Simulation summary

Ba2CaSn6 (P-3m1, no. 164) | DFT-r2SCAN | interband part of Im ε(ω) at a photon energy of 0.5 eV: 76 | interband part of Im ε(ω) at a photon energy of 0.75 eV: 30 | interband part of Im ε(ω) at a photon energy of 1 eV: 20 | interband part of Im ε(ω) at a photon energy of 1.25 eV: 18 | interband part of Im ε(ω) at a photon energy of 1.5 eV: 18 | interband part of Im ε(ω) at a photon energy of 2 eV: 21
LaSc3Ag4 (P4/mmm, no. 123) | DFT-r2SCAN | interband part of Im ε(ω) at a photon energy of 3 eV: 9.3 | interband part of Im ε(ω) at a photon energy of 5 eV: 5.5
Ba2Pt3AuZn4 (P-4m2, no. 115) | DFT-r2SCAN | interband part of Im ε(ω) at a photon energy of 0.5 eV: 58 | interband part of Im ε(ω) at a photon energy of 0.75 eV: 48 | interband part of Im ε(ω) at a photon energy of 1 eV: 37 | interband part of Im ε(ω) at a photon energy of 1.25 eV: 29 | interband part of Im ε(ω) at a photon energy of 1.5 eV: 26 | interband part of Im ε(ω) at a photon energy of 2 eV: 13
NiPtCuZn (F-43m, no. 216) | DFT-r2SCAN | interband part of Im ε(ω) at a photon energy of 3 eV: 9.9 | interband part of Im ε(ω) at a photon energy of 5 eV: 5.9
MgPt9Ga2 (P4/mmm) | DFT-r2SCAN | interband part of Im ε(ω) at a photon energy of 0.5 eV: 38 | interband part of Im ε(ω) at a photon energy of 0.75 eV: 44 | interband part of Im ε(ω) at a photon energy of 1 eV: 35 | interband part of Im ε(ω) at a photon energy of 1.25 eV: 27 | interband part of Im ε(ω) at a photon energy of 1.5 eV: 26 | interband part of Im ε(ω) at a photon energy of 2 eV: 35
Ca3Ni3Ge (Cmcm, no. 63) | DFT-r2SCAN | interband part of Im ε(ω) at a photon energy of 3 eV: 8.6 | interband part of Im ε(ω) at a photon energy of 5 eV: 3.9
Pd14AgBi (P4/mmm, no. 123) | DFT-r2SCAN | interband part of Im ε(ω) at a photon energy of 3 eV: 10 | interband part of Im ε(ω) at a photon energy of 5 eV: 5.5
TiMnNi2Pt2Al2 (P-4m2, no. 115) | DFT-r2SCAN | interband part of Im ε(ω) at a photon energy of 0.5 eV: 40 | interband part of Im ε(ω) at a photon energy of 0.75 eV: 26 | interband part of Im ε(ω) at a photon energy of 1 eV: 17 | interband part of Im ε(ω) at a photon energy of 1.25 eV: 16 | interband part of Im ε(ω) at a photon energy of 1.5 eV: 19 | interband part of Im ε(ω) at a photon energy of 2 eV: 19
Ca3Pd2Zn2P4 (P-3m1, no. 164) | DFT-r2SCAN | interband part of Im ε(ω) at a photon energy of 3 eV: 9.4 | interband part of Im ε(ω) at a photon energy of 5 eV: 8.0
Ca2RhZn (P21/m) | DFT-r2SCAN | interband part of Im ε(ω) at a photon energy of 3 eV: 8.7 | interband part of Im ε(ω) at a photon energy of 5 eV: 2.6
La4AuAl (P2_1/m, no. 11) | DFT-r2SCAN | interband part of Im ε(ω) at a photon energy of 0.5 eV: 79 | interband part of Im ε(ω) at a photon energy of 0.75 eV: 54 | interband part of Im ε(ω) at a photon energy of 1 eV: 44 | interband part of Im ε(ω) at a photon energy of 1.25 eV: 38 | interband part of Im ε(ω) at a photon energy of 1.5 eV: 32 | interband part of Im ε(ω) at a photon energy of 2 eV: 22
ThOs2Si2 (I4/mmm) | DFT-r2SCAN | interband part of Im ε(ω) at a photon energy of 0.5 eV: 28 | interband part of Im ε(ω) at a photon energy of 0.75 eV: 26 | interband part of Im ε(ω) at a photon energy of 1 eV: 19 | interband part of Im ε(ω) at a photon energy of 1.25 eV: 19 | interband part of Im ε(ω) at a photon energy of 1.5 eV: 10 | interband part of Im ε(ω) at a photon energy of 2 eV: 8.3